First-principles data

According to r2SCAN molecular dynamics, one impact of a neutral 6.8 eV Xe atom on bare Pt(111) surface (45° off normal, 0 K slab, initial line of flight 1.17 and 1.94 Å from two Pt atoms of the top layer, depth z positive into the slab from the outermost host atom) (remark: one trajectory, not a mean) has a gain in potential energy (at 1.3 fs) of -0.07 eV, a gain in potential energy (at 24 fs) of -0.11 eV, a gain in potential energy (at 44.4 fs) of -0.10 eV, a gain in potential energy (at 64.9 fs) of 0.07 eV, a gain in potential energy (at 85.9 fs) of 0.62 eV and a gain in potential energy (at 108.7 fs) of 2.40 eV.
At the r2SCAN molecular dynamics level, the recoil ejection of Cl from the surface of surface obtained by adding 5.1 HCl units per nm² to clean Si(100) with p(2×2) dimer buckling (5.14 eV Cl recoil perpendicular to and away from the surface, outermost site, 1 Cl–Si surface bond, cell area 1.18 nm², 0 K, one run) shows a gain in potential energy (at 10.11 fs) of 0.95 eV, a gain in potential energy (at 22.4 fs) of 2.11 eV, a gain in potential energy (at 35.6 fs) of 2.96 eV, a gain in potential energy (at 55.4 fs) of 3.79 eV and a gain in potential energy (at 79.6 fs) of 4.23 eV.